First-principles data

Cr2(SO4)3 (space group R-3), (0001) surface, ending in Cr over 3 O | r2SCAN+U | moment within spheres of topmost atoms (Cr) 2.33 μB
rhombohedral CeMg2Ni9 (space group R-3m, #166), (10-11)-oriented surface, half a plane of Ce termination above Ni | r²SCAN | moment within spheres of topmost atoms (Ce) 0.91 μB
tetragonal Y2Ti2Ge2N (space group I4/mmm, #139), (001)-oriented surface, Y termination above Ge | r²SCAN | moment within spheres of topmost atoms (Ti) 0.21 μB
orthorhombic CoRhAs (space group Pnma, #62), (001)-oriented surface, Rh termination above As | r²SCAN | moment within spheres of topmost atoms (Co) 1.62 μB
triclinic C20H28N8Na2NiO6 (space group P-1, #2), (012)-oriented surface, N (out of NH) termination above H (out of 3 H), C (out of C2O), H (out of CNH), CN (out of C2NH2), H (out of CH), C (out of CH), CH2 (out of C2NH2), OH, CN (out of CNH), CO (out of C2O), 2 H (out of 3 H), Na, H (out of NH) and C | r2SCAN+rVV10 | moment within spheres of topmost atoms (Ni) 1.64 μB
tetragonal NpOI (space group P4/nmm, #129), (001)-oriented surface, I termination above Np | r2SCAN+rVV10 | moment within spheres of topmost atoms (Np) 3.36 μB
tetragonal MnCrSnO6 (space group P42nm, #102), (100)-oriented surface, 2 O termination above O | r2SCAN+U | moment within spheres of topmost atoms (Mn) 2.59 μB | moment within spheres of topmost atoms (Cr) 1.59 μB
MnTaV2O8 (space group Cmmm), (100) surface, ending in 2 O over MnTaV2O4 | r²SCAN | moment within spheres of topmost atoms (Mn) 3.09 μB | moment within spheres of topmost atoms (V) 0.80 μB
mackinawite (FeS), (001)-oriented surface, S termination above 2 Fe | r2SCAN+rVV10 | moment within spheres of topmost atoms (Fe) 2.93 μB
monoclinic Cu2(OH)3Cl (space group P21/m, #11), (20-1)-oriented surface, 2 O termination above H | r2SCAN+rVV10 | moment within spheres of topmost atoms (Cu) 0.66 μB
orthorhombic MnFeCuGe2 (space group Pmma, #51), (001)-oriented surface, half a plane of Cu termination above Fe | r²SCAN | moment within spheres of topmost atoms (Fe) 2.71 μB | moment within spheres of topmost atoms (Mn) 2.75 μB
C14 MgCo2 (space group P63/mmc, #194), (10-11)-oriented surface, half a plane of Co termination above MgCo | r²SCAN | moment within spheres of topmost atoms (Co) 1.97 μB